DFT results

At the PBEsol+SOC level, Ni$_7$Cu [Fm$\bar{3}$m, No. 225] (at the lattice parameters of Pd$_7$Cu) (remark: doubtful) shows a near-Fermi-level density of states (DOS, window half-width ≈ 0.2 eV) of 2.104 states/eV per atom.
At the vdW-DF3-opt2 level, Li$_2$PbGeS$_4$ [I$\bar{4}$2m, No. 121] shows a volume of 20.8 Å³ per atom.
According to r2SCAN, In2GaAlAs4 [R3m] (remark: without LO-TO splitting) has a highest optical phonon frequency at Γ of 364 cm-1.
According to HISS, La$_2$ScInN [P4/mmm, No. 123] has a near-Fermi-level density of states (DOS, window half-width ≈ 0.4 eV) of 0.589 states/eV per atom and a frequency of the highest optical mode at Γ in the computed cell of 542.1 cm-1.
According to r2SCAN, Y2ScInN4 [Pmmm] has an electron band mass of 0.26 m_e.
At the PET-OMat-S (machine-learned potential) level, Ba$_2$BiTaO$_6$ [R$\bar{3}$, No. 148] (biaxial ε$_∥$ = -1%, (10$\bar{1}$0) plane) shows a strain energy E$_s$ of 1.349 meV per atom and an average of the two in-plane principal stresses (tension taken as positive) of -1.683 GPa.
According to PBEsol, Sr$_3$BAsO$_3$ [P6$_3$/mmc, No. 194] has a static dielectric constant ε$_0$ of 12.7.
At the HSE06 level, NaSr$_2$AcTeSe$_3$ [Pm, No. 6] shows a computed bandgap energy of 2.05 eV.
According to vdW-DF-cx, Al$_2$In$_2$NP$_3$ [Cm, No. 8] (remark: doubtful: it includes the strain energy of another functional's geometry) has an E$_{form}$ of -0.35 eV per atom.
According to r2SCAN, CuFePtNi$_3$ [P4mm, No. 99] has a volume of 11.9 Å³ per atom.
According to PBEsol, LiCa$_4$B$_3$N$_6$ [Im$\bar{3}$m, No. 229] (at the lattice parameters of LiSr$_4$B$_3$N$_6$) (remark: doubtful: two programs disagree under PBEsol) has a lowest q = 0 optical phonon frequency ν$_{opt}$ (minus sign if imaginary) of 51.05 cm-1.
At the PET-OMat-S (machine-learned potential) level, MoSi2-type Zr$_2$Pd (remark: without LO-TO splitting) shows a highest optical phonon frequency at Γ of 213 cm-1.
At the DD-r2SCANH level, LiTlI2 [Cmcm] shows a computed lowest direct bandgap of 4.646 eV.
According to r2SCAN, Mo$_2$CoB$_2$ [Immm, No. 71] (+1% equibiaxial strain in (001), other strain components zero) (remark: without LO-TO splitting) has a highest optical phonon frequency at Γ of 610 cm-1.
At the r2SCAN level, Zr2Cd [I4/mmm] shows a near-Fermi-level density of states (DOS, window half-width ≈ 0.2 eV) of 0.867 states/eV per atom, an average v$_F$ of 3.370 10⁵ m/s, a direction-averaged Drude plasma frequency of 4.179 eV, a Drude ħω_p (ab-plane component) of 4.298 eV, a c-axis Drude plasma frequency of 3.930 eV and a product of resistivity and electron mean free path, averaged over directions of 12.75 10⁻¹⁶ Ω m².
At the PET-OMAD-S (machine-learned potential) level, MgZr$_2$In [Fm$\bar{3}$m, No. 225] (remark: without LO-TO splitting) shows a highest optical phonon frequency at Γ of 256 cm-1.
According to r2SCAN, NbPtAl [F-43m] has a volume of 18.4 Å³ per atom.
At the r2SCAN level, SrCaAuSb [F$\bar{4}$3m, No. 216] (+0.75% uniaxial deformation along [100]) shows a volume of 28.5 Å³ per atom.
At the MS2 level, P$_2$O$_2$Se [I4/mmm, No. 139] shows a near-Fermi-level density of states (DOS, window half-width ≈ 0.2 eV) of 0.128 states/eV per atom.
According to PET-OMat-S (machine-learned potential), MgZn$_3$Ge$_4$As$_8$ [P1, No. 1] (remark: without LO-TO splitting) has a highest optical phonon frequency at Γ of 302 cm-1.
According to SCAN+rVV10, La$_2$PdCu$_3$ [Pmm2, No. 25] has a near-Fermi-level density of states (DOS, window half-width ≈ 0.2 eV) of 0.642 states/eV per atom.
According to r2SCAN, In$_4$GaAs$_5$ [Imm2, No. 44] has a lattice constant a of 4.253 angstrom, a lattice parameter b of 21.30 angstrom, a c-axis length of 6.023 angstrom, a crystal density of 5.501 g/cm³ and a mean NN distance of 2.569 angstrom.
According to PET-OMAD-S (machine-learned potential), Sn2STe [R-3m] (remark: without LO-TO splitting) has a highest optical phonon frequency at Γ of 208 cm-1.
At the BEEF-vdW level, AuAs [Cmcm] (on the lattice of AuSb) shows a near-Fermi-level density of states (DOS, window half-width ≈ 0.2 eV) of 0.546 states/eV per atom and an average v$_F$ of 5.074 10⁵ m/s.